First-principles data

atomic O adsorbed on Mo(110) precovered with 3.6 PF3 per nm², 1.12 nm² cell
functional: rev-vdW-DF2
nearest surface Mo distance from adsorbate O: 2.03 Å